DFT results

* α-cristobalite SiO2(101) terminated by 4.9 non-geminal single silanol groups per nm², reaction O-Co(C5H5)* + H2O + H2O → O-Co(OH)* + CpH + H2O (co-reactant's ligand exchange; following O-H* + CoCp2 → O-Co(C5H5)* + CpH; the grafted Co is bonded to one O and one OH of the surface), 1.63 nm² cell: r²SCAN+rVV10 (remark: this method missed its lab check on barriers; a spin crossing wasn't calculated; the reference surface isn't in its lowest form; the reference surface relaxed to a lower form) activation energy from the adsorbed state 1.28 eV, ΔE‡ measured from the infinitely separated reactants -0.30 eV, reverse activation energy from the adsorbed products 0.84 eV, max(E_j − E_i) over all states i and later states j of the reaction path, including the desorbed state 2.13 eV
* silicon (100)-(2×1) with a single fluorine on each dimer atom, etch step (*Si)2SiF2 → the surface without it + SiF2(g) (SiF2 leaving; once the site has reacted with 1 F2), 1.18 nm² cell: HSE06-D3(BJ)//r²SCAN+rVV10 (remark: r2SCAN+rVV10 missed its lab check on barriers; the saddle may be that of another motion) E_act 2.91 eV, reverse activation energy from the adsorbed products 0.13 eV, largest cumulative energy rise from any state to a later one on the reaction and desorption pathway 3.28 eV